At the LAK with a full core hole on r2SCAN geometries level, the O atom (of those within 4 Å) whose 1s level changes most at an O vacancy (charge +2) in amorphous In-Ga-Zn oxide (In:Ga:Zn = 5:1:3) (remark: such values missed their lab check; a learned potential made the glass; some sites aren't minima in HSE06; some sites include a lasting rearrangement of the glass) shows an O K-edge onset (σ = 0.25 Mb, 1 eV broadening, calibrated to expt. ZnO peak, avg. of 27 sites) of 531.45 eV, a 27-site minimum of the O K-shell photoabsorption threshold Eth (0.25 Mb crossing, 1 eV smearing, calibrated to the experimental ZnO peak position) of 530.90 eV, a 27-site maximum of the O K-shell photoabsorption threshold Eth (0.25 Mb crossing, 1 eV smearing, calibrated to the experimental ZnO peak position) of 532.17 eV, a 1σ(E_onset) for O K-edge absorption over 27 sites of 0.37 eV, an average O K-edge XAS onset for the 6 atoms with 2 In and 2 Zn nearest neighbors (σ_abs = 0.25 Mb, 1 eV broadening, calibrated against the measured peak of ZnO) of 531.18 eV and an average O K-edge XAS onset for the 5 atoms with 3 In and 1 Zn nearest neighbors (σ_abs = 0.25 Mb, 1 eV broadening, calibrated against the measured peak of ZnO) of 531.52 eV.
At the LAK with a full core hole on r2SCAN geometries level, an O atom (neighbours Ga at 1.83 Å (which has 4 O), Ga at 1.92 Å (5 O), Ga at 1.98 Å (5 O)) in amorphous mixed oxide of indium, gallium and zinc in the atomic proportions 1:4:1 (defect-free quenched configuration #1, spectral broadening 1 eV, measured ZnO peak used as the energy calibration standard) (remark: such values missed their lab check; a learned potential made the glass) shows a rising-edge energy at 0.25 Mb in the O K-edge absorption spectrum of 532.45 eV, a center of mass of the O K-edge XAS spectrum between 528 and 548 eV of 539.06 eV, a photon energy of the 1st of 4 absorption maxima at the oxygen K edge of 535.0 eV, an O K-edge absorption peak energy (2nd of 4 peaks) of 538.3 eV, an O K-edge absorption peak energy (3rd of 4 peaks) of 542.2 eV and an energy position of peak 4 of 4 in the O K-edge X-ray absorption near-edge structure of 545.8 eV.
At the r2SCAN with a full core hole level, an O atom (neighbours Ga at 1.84 Å (which has 4 O), Ga at 1.87 Å (4 O), Ga at 2.05 Å (5 O), Zn at 2.37 Å (6 O)) in Ga-Zn-O in the amorphous phase (Ga:Zn at. ratio 2:1) (defect-free quenched configuration #3, spectral broadening 1 eV, measured ZnO peak used as the energy calibration standard) (remark: such values missed their lab check; a learned potential made the glass) shows a rising-edge energy at 0.25 Mb in the O K-edge absorption spectrum of 533.00 eV, a center of mass of the O K-edge XAS spectrum between 528 and 548 eV of 538.70 eV, a photon energy of the 1st of 2 absorption maxima at the oxygen K edge of 534.9 eV and an O K-edge absorption peak energy (2nd of 2 peaks) of 539.9 eV.
According to r2SCAN with a full core hole, an O atom (neighbours Ga at 1.85 Å (which has 4 O), Ga at 1.87 Å (4 O), In at 2.19 Å (6 O)) in amorphous In-Ga oxide (In:Ga = 1:5) (defect-free, quenched sample 5, 1 eV broadening, energy scale calibrated to ZnO's measured peak) (remark: such values missed their lab check; a learned potential made the glass) has a rising-edge energy at 0.25 Mb in the O K-edge absorption spectrum of 532.65 eV, a center of mass of the O K-edge XAS spectrum between 528 and 548 eV of 538.27 eV, a photon energy of the 1st of 3 absorption maxima at the oxygen K edge of 534.3 eV, an O K-edge absorption peak energy (2nd of 3 peaks) of 537.6 eV and an O K-edge absorption peak energy (3rd of 3 peaks) of 544.5 eV.
According to LAK with a full core hole on r2SCAN geometries, an O atom (neighbours Zn at 1.90 Å (which has 4 O), Zn at 1.95 Å (4 O), Zn at 2.01 Å (4 O), In at 2.16 Å (5 O)) in amorphous In-Zn oxide (In:Zn = 1:3) (defect-free, quenched sample 7, 1 eV broadening, energy scale calibrated to ZnO's measured peak) (remark: such values missed their lab check; a learned potential made the glass) has a rising-edge energy at 0.25 Mb in the O K-edge absorption spectrum of 532.12 eV, a center of mass of the O K-edge XAS spectrum between 528 and 548 eV of 538.50 eV, a photon energy of the 1st of 2 absorption maxima at the oxygen K edge of 537.0 eV and an O K-edge absorption peak energy (2nd of 2 peaks) of 541.6 eV.
At the r2SCAN with half a core hole level, an O atom (neighbours Ga at 1.84 Å (which has 4 O), Ga at 1.91 Å (5 O), Ga at 2.03 Å (5 O)) in amorphous Ga-Zn oxide (Ga:Zn = 5:1) (defect-free, quenched sample 4, 1 eV broadening, energy scale calibrated to ZnO's measured peak) (remark: such values missed their lab check; a learned potential made the glass) shows a rising-edge energy at 0.25 Mb in the O K-edge absorption spectrum of 532.66 eV, a center of mass of the O K-edge XAS spectrum between 528 and 548 eV of 539.15 eV, a photon energy of the 1st of 2 absorption maxima at the oxygen K edge of 535.2 eV and an O K-edge absorption peak energy (2nd of 2 peaks) of 541.0 eV.
At the LAK with a full core hole on r2SCAN geometries level, an O atom (neighbours Ga at 1.87 Å (which has 4 O), In at 2.13 Å (6 O), In at 2.16 Å (5 O)) in amorphous mixed oxide of indium, gallium and zinc in the atomic proportions 4:2:3 (defect-free quenched configuration #6, spectral broadening 1 eV, measured ZnO peak used as the energy calibration standard) (remark: such values missed their lab check; a learned potential made the glass) shows a rising-edge energy at 0.25 Mb in the O K-edge absorption spectrum of 531.65 eV, a center of mass of the O K-edge XAS spectrum between 528 and 548 eV of 538.61 eV, a photon energy of the 1st of 5 absorption maxima at the oxygen K edge of 533.5 eV, an O K-edge absorption peak energy (2nd of 5 peaks) of 536.3 eV, an O K-edge absorption peak energy (3rd of 5 peaks) of 538.6 eV and an energy position of peak 4 of 5 in the O K-edge X-ray absorption near-edge structure of 543.6 eV.
At the LAK with a full core hole on r2SCAN geometries level, an O atom (neighbours Ga at 1.83 Å (which has 4 O), Zn at 1.87 Å (4 O), Zn at 1.91 Å (4 O)) in Ga-Zn-O in the amorphous phase (Ga:Zn at. ratio 1:1) (defect-free quenched configuration #3, spectral broadening 1 eV, measured ZnO peak used as the energy calibration standard) (remark: such values missed their lab check; a learned potential made the glass) shows a rising-edge energy at 0.25 Mb in the O K-edge absorption spectrum of 532.24 eV, a center of mass of the O K-edge XAS spectrum between 528 and 548 eV of 538.59 eV, a photon energy of the 1st of 3 absorption maxima at the oxygen K edge of 533.8 eV, an O K-edge absorption peak energy (2nd of 3 peaks) of 541.1 eV and an O K-edge absorption peak energy (3rd of 3 peaks) of 545.5 eV.
According to LAK with a full core hole on r2SCAN geometries, the mean spectrum of 8 random O atoms in amorphous mixed oxide of indium, gallium and zinc in the atomic proportions 1:1:2 (defect-free quenched configuration #6, spectral broadening 1 eV, measured ZnO peak used as the energy calibration standard) (remark: such values missed their lab check; a learned potential made the glass) has a rising-edge energy at 0.25 Mb in the O K-edge absorption spectrum of 531.86 eV, a center of mass of the O K-edge XAS spectrum between 528 and 548 eV of 538.55 eV and an O K-edge NEXAFS peak energy (sole peak) of 534.0 eV.
At the r2SCAN with half a core hole level, an O atom (of a hydroxyl; neighbours Zn at 2.12 Å (which has 4 O), Zn at 2.13 Å (4 O), In at 2.21 Å (6 O); H at 0.996 Å; 1.0 Å from the defect) at interstitial H (charge +1; as a hydroxyl; nearest metals Zn at 2.5 Å, In at 2.6 Å, Zn at 2.6 Å, In at 2.8 Å and In at 3.0 Å) in amorphous InGaZnO4 of low density (4.75 g/cm³) (1 eV broadening, energy scale calibrated to ZnO's measured peak) (remark: such values missed their lab check; a learned potential made the glass) shows a rising-edge energy at 0.25 Mb in the O K-edge absorption spectrum of 533.02 eV, a center of mass of the O K-edge XAS spectrum between 528 and 548 eV of 539.81 eV, a photon energy of the 1st of 3 absorption maxima at the oxygen K edge of 533.8 eV, an O K-edge absorption peak energy (2nd of 3 peaks) of 537.4 eV and an O K-edge absorption peak energy (3rd of 3 peaks) of 541.3 eV.
According to r2SCAN with a full core hole, an O atom (of a hydroxyl; neighbours In at 2.09 Å (which has 5 O), In at 2.17 Å (6 O); H at 0.980 Å; 0.98 Å from the defect) at interstitial H (charge +1; as a hydroxyl; nearest metals Zn at 2.3 Å, In at 2.6 Å, In at 2.8 Å, In at 2.9 Å and Zn at 3.2 Å) in In-Zn-O in the amorphous phase (In:Zn at. ratio 1:2) (1 eV line broadening, absolute energy scale set by the measured peak of ZnO) (remark: such values missed their lab check; a learned potential made the glass) has a rising-edge energy at 0.25 Mb in the O K-edge absorption spectrum of 533.16 eV, a center of mass of the O K-edge XAS spectrum between 528 and 548 eV of 539.08 eV, a photon energy of the 1st of 2 absorption maxima at the oxygen K edge of 536.1 eV and an O K-edge absorption peak energy (2nd of 2 peaks) of 538.9 eV.
According to r2SCAN with half a core hole, an O atom (neighbours In at 2.05 Å (which has 6 O), In at 2.12 Å (6 O), In at 2.17 Å (6 O), In at 2.65 Å (5 O); 2.75 Å from the defect) at an O vacancy (charge 0; the missing O was bonded to 2 In and 1 Ga; nearest metals In at 1.6 Å, Ga at 1.7 Å, In at 2.6 Å, In at 3.3 Å and In at 3.6 Å) in amorphous In-Ga oxide (In:Ga = 2:1) (1 eV broadening, energy scale calibrated to ZnO's measured peak) (remark: such values missed their lab check; a learned potential made the glass) has a rising-edge energy at 0.25 Mb in the O K-edge absorption spectrum of 530.98 eV, a center of mass of the O K-edge XAS spectrum between 528 and 548 eV of 538.27 eV, a photon energy of the 1st of 3 absorption maxima at the oxygen K edge of 534.1 eV, an O K-edge absorption peak energy (2nd of 3 peaks) of 536.5 eV and an O K-edge absorption peak energy (3rd of 3 peaks) of 539.3 eV.